Formula; Space group; System; Theory; Remark; Volume [Å³/atom]
Ba2OsBiO6; R-3, #148; [1-100] axis strained uniaxially by +1.5%; HSE06; not the ground state; 15.3
ordered AlAs0.5Sb0.5; R-3m, #166; -; LDA; -; 20.1
Sr2PdCuAs2; P-6m2, #187; -; PET-MAD-S 1.6 (machine-learned potential); -; 23.1
TiOsTe; F-43m, #216; -; vdW-DF3-opt1; -; 19.3
Ga3PAs2; I4/mmm, #139; -; r2SCAN; -; 18.2
Ge2SiC; P-4m2, #115; [110] axis strained uniaxially by +1.5%; GFN1-xTB (tight binding); -; 18.0
Y2InSe; R-3m, #166; -; r2SCAN; -; 26.6
zinc-blende GaSb; F-43m; -1% biaxial strain in the (001) plane; PET-OMat-S (machine-learned potential); -; 29.6